First-principles data

Formula, Space group, Theory, DOS at EF [per eV per atom]
PdGaSi, F4̄3m, r²SCAN, 0.28
Ca₂Pd₂AgIn₅, P4/mbm, r²SCAN, 0.42